compound & case & method & remark & quadrupole coupling C_Q of ¹⁷O [MHz] \\
\hline
amorphous InGaZnO4 of low density (4.75 g/cm³) & O atom (bonded to 2 Ga and 1 Zn; 2.78 Å from the defect) at interstitial H (charge +1; as a hydroxyl; nearest metals Zn at 2.4 Å, Ga at 2.5 Å, Ga at 2.6 Å, In at 2.8 Å and In at 3.0 Å) & LAK on r2SCAN geometries & such values missed their lab check; a learned potential made the glass; includes a lasting rearrangement of the glass & 4.96 \\